We ran r2SCAN on the neutral v_Si defect in Cu3La2Si in P6_3/mmc, #194 (36 atoms/cell) and found that its mean outward relaxation of the nearest neighbours around the defect is 0.018 Å and its maximum displacement of a host atom from its unrelaxed position is 0.094 Å.